DFT results

4H-Ge (P63/mmc), (0001) surface, 13.4 Å film, hydrogen-capped by RPBE (remark: doubtful: it includes the strain energy of another functional's geometry) -> surface energy γ relative to the bulk crystal and gas-phase H2 0.230 J m-2
(100) ordered Si0.5Ge0.5 surface (Pmma, No. 51), 7.9 Å film with H-terminated surfaces by PET-OMat-S (machine-learned potential) -> surface energy γ relative to the bulk crystal and gas-phase H2 0.155 J m-2
(10-10) 2H-silicon carbide surface (P63mc, No. 186), 8.0 Å film with H-terminated surfaces by DFT (PBEsol) -> surface energy γ relative to the bulk crystal and gas-phase H2 0.013 J m-2